{"compound": "Sn6Mn6Hf (0001)", "space_group": "No. 191", "system": "terminated by half a plane of Sn over Sn", "method": "r2SCAN", "E_surf [J/m^2]": 0.9}
{"compound": "chalcopyrite AlGaAs2 (110)", "space_group": "No. 122", "system": "terminated by AlGaAs2 over AlGaAs2", "method": "r2SCAN", "E_surf [J/m^2]": 0.8}
{"compound": "La2Al2Ge", "space_group": "Cmcm", "system": "(010) surface, ending in La over Ge", "method": "r2SCAN", "E_surf [J/m^2]": 0.6}
{"compound": "InRhSm (10-10)", "space_group": "No. 189", "system": "terminated by Sm over Rh", "method": "r2SCAN", "E_surf [J/m^2]": 1.3}
{"compound": "RhCaO3 (011)", "space_group": "No. 63", "system": "terminated by 2 O over O", "method": "r2SCAN", "E_surf [J/m^2]": 1.2}
{"compound": "Cu5V2O10", "space_group": "P21/c", "system": "(001) surface, ending in Cu over 2 O, CuO and CuVO", "method": "r2SCAN", "E_surf [J/m^2]": 0.4}
{"compound": "MnSeO4·5H2O (01-1)", "space_group": "No. 2", "system": "terminated by H (out of OH2) over H, O, OH (out of O2H), H, O (out of O2H), O, SeH2, OH (out of OH2) and H", "method": "r2SCAN+U+rVV10", "E_surf [J/m^2]": 0.3}
{"compound": "HfMo2O8", "space_group": "P-3m1", "system": "(0001) surface, ending in O over Mo", "method": "r2SCAN+rVV10", "E_surf [J/m^2]": 0.2}
{"compound": "Ge2SbTe4 (100)", "space_group": "No. 12", "system": "terminated by half a plane of Sb over 2 Te", "method": "r2SCAN+rVV10", "E_surf [J/m^2]": 0.3}
{"compound": "Ba3CaSi2", "space_group": "Ibam", "system": "(010) surface, ending in Ba over Si", "method": "r2SCAN", "E_surf [J/m^2]": 0.5}
{"compound": "GaInN2 (110)", "space_group": "No. 122", "system": "terminated by N over InGa", "method": "r2SCAN", "E_surf [J/m^2]": 1.7}
{"compound": "ZrSn2", "space_group": "Fddd", "system": "(111) surface, ending in Sn over Sn and Zr", "method": "r2SCAN", "E_surf [J/m^2]": 1.1}
{"compound": "SnAuGd (10-10)", "space_group": "No. 186", "system": "terminated by half a plane of Gd over AuSn", "method": "r2SCAN", "E_surf [J/m^2]": 1.4}
{"compound": "rock salt indium monoselenide (111)", "system": "terminated by half a plane of In over Se", "method": "r2SCAN", "E_surf [J/m^2]": 0.1}
{"compound": "α-Sn", "space_group": "Fd-3m", "system": "(100) surface, ending in Sn over Sn", "method": "r2SCAN", "E_surf [J/m^2]": 0.6, "expt.": "Sn (I41/amd): mean surface energy 0.69 J/m²"}
{"compound": "In3Sr (10-10)", "space_group": "No. 194", "system": "terminated by 2 In over In", "method": "r2SCAN", "E_surf [J/m^2]": 0.6}
{"compound": "YbNaS2 (0001)", "space_group": "No. 166", "system": "terminated by half a plane of Na over S", "method": "r2SCAN", "E_surf [J/m^2]": 0.6}
{"compound": "SnCa2SrTe4 (001)", "space_group": "No. 10", "system": "terminated by half a plane of SrSn over 2 Te", "method": "r2SCAN+rVV10", "E_surf [J/m^2]": 0.7}
{"compound": "InSb2Se3 (0001)", "space_group": "No. 164", "system": "terminated by Se over In", "method": "r2SCAN+rVV10", "E_surf [J/m^2]": 0.1}
{"compound": "jadeite (AlNaSi2O6)", "space_group": "No. 15", "system": "(100) surface plane, terminated by half a plane of NaAl over O", "method": "r2SCAN", "E_surf [J/m^2]": 1.1}
{"compound": "Al10Ba3GeO20 (100)", "space_group": "No. 12", "system": "terminated by 2 O over Ba", "method": "r2SCAN", "E_surf [J/m^2]": 1.6}
{"compound": "CoDy2Ge2 (20-1)", "space_group": "No. 12", "system": "terminated by Dy over DyGe", "method": "r2SCAN", "E_surf [J/m^2]": 1.0}
{"compound": "PrVGe3", "space_group": "P63/mmc", "system": "(10-10) surface, ending in Ge over Pr", "method": "r2SCAN", "E_surf [J/m^2]": 1.1}
{"compound": "CaY2S4", "space_group": "Pnma", "system": "(100) surface, ending in half a plane of S over half a plane of S, Y, Ca, Y, S, S, S, S, Y, Ca, Y and 2 S", "method": "r2SCAN", "E_surf [J/m^2]": 0.9}
{"compound": "PdBaAs2 (110)", "space_group": "No. 63", "system": "terminated by Ba over As", "method": "r2SCAN", "E_surf [J/m^2]": 0.7}
{"compound": "PtCaSb (100)", "space_group": "No. 62", "system": "terminated by Ca over PtSb", "method": "r2SCAN", "E_surf [J/m^2]": 0.9}
{"compound": "ErP", "space_group": "Fm-3m", "system": "(110) surface, ending in half a plane of ErP over ErP", "method": "r2SCAN", "E_surf [J/m^2]": 1.3}
{"compound": "Co2GaGe2", "space_group": "P-3m1", "system": "(01-11) surface, ending in Ge over Co", "method": "r2SCAN", "E_surf [J/m^2]": 1.2}
{"compound": "Fe(SeO3)F", "space_group": "P21/c", "system": "(100) surface, ending in O over Se", "method": "r2SCAN+U", "E_surf [J/m^2]": 0.7}
{"compound": "LaSrO (20-1)", "space_group": "No. 12", "system": "terminated by O over La", "method": "r2SCAN+rVV10", "E_surf [J/m^2]": 0.5}
{"compound": "Sc5Sb4Te (001)", "space_group": "No. 71", "system": "terminated by half a plane of ScTe over Sb", "method": "r2SCAN+rVV10", "E_surf [J/m^2]": 0.9}
{"compound": "V3As2 (110)", "space_group": "No. 83", "system": "terminated by half a plane of V over 2 As", "method": "r2SCAN", "E_surf [J/m^2]": 1.4}